Computed values

HSE03 run on hexagonal silver nickelate (P63/mmc, No. 194) finished: calculated Eg = 0.0 eV